Simulation summary

Crystal	Symmetry	System	Method	Remark	Result	lab value
In3AlSb4	P3m1	(11-20) surface, 6.8 Å film	MS-B86bl	-	electron affinity χ 4.18 eV	-
AtBaBiSr	R3m	point defect Va_Sr⁰, 28-atom cell	HSE06	-	calculated largest spacing between adjacent energy levels near the Fermi level 0.776 eV; net spin magnetic moment per cell 2 μB; maximum site-projected spin moment 0.364 μB	-
CuSiSr₂	R3m	(112̄0)-oriented surface, 4.2 Å film	MS-B86bl	doubtful: it includes the strain energy of another functional's geometry	E_surf 0.62 J m-2	-
AgAuHf	P4/nmm	(100)-oriented surface, 6.9 Å film	HSE06	-	calculated energy band gap 0.00 eV	-
CsNa2As	Pmmn	neutral As vacancy, 32-atom cell, from the pure elements	r2SCAN	-	defect formation energy 3.19 eV	-
CdMgSTe	I2₁2₁2₁	-	DD-r2SCANH	-	calculated largest spacing between adjacent energy levels near the Fermi level 2.667 eV; calculated E_gap (HOMO-LUMO) 2.667 eV	-
Ca₂Ge₃Pd₄Sc	P4̄m2	point defect Sb_Ge (8-fold site), 16.7% Sb	HSE06	-	DOS within ~0.4 eV of EF 0.387 states/eV per atom	-
Hf₃Pb	Pm3̄m	-	BEEF-vdW	-	bulk modulus K 105 GPa	-
Mg2SiO4	Fddd	-	SCAN+rVV10	doubtful: it includes the strain energy of another functional's geometry	formation energy from the elements -3.10 eV/atom	Mg2SiO4 (Pnma): formation enthalpy = -2174 kJ/mol (298 K)
Mo₂TaTi	P4mm	point defect Hᵢ⁰, 32-atom cell, from the pure elements	HSE06	doubtful: it includes the strain energy of another functional's geometry	defect formation energy -0.73 eV	-
Co₂Nb₂Rh	P4/mbm	-	HSE06	-	DOS within ~0.4 eV of EF 0.497 states/eV per atom	-
AgTe₈V₄	F4̄3m	(001)-oriented surface, 10.9 Å film	HSE06	-	calculated energy band gap 0.00 eV	-
U2Ir2Sn	P4/mbm	In substituting for Sn, 16.7% In	PBEsol	-	DOS within ~0.4 eV of EF 2.122 states/eV per atom; spin polarization around the Fermi energy 42.80 %; net spin magnetic moment per cell 10.12 μB; maximum site-projected spin moment 0.838 μB	-
Mn9SiGe2	P-3m1	-	SOGGA11	-	formation energy from the elements -0.12 eV/atom	-
Ag7In2Ga2Sn	Cmmm	Pt substituting for Ag (next to 8 Ag and 4 Sn), 1 in 14	PBEsol	-	substitution energy -0.34 eV	-
Cl₃CrRb	C2/c	(100)-oriented surface, 12.0 Å film	HSE06	not the ground state	maximum site-projected spin moment 3.610 μB	-